First-principles data

NbSn in Cmcm, (010) slab, 10.2 Å film
functional: r²SCAN
density of states within about 0.2 eV of the Fermi energy: 0.780 states/eV per atom

Mg4Au3As in R-3m
functional: HSE06
density of states within about 0.2 eV of the Fermi energy: 0.261 states/eV per atom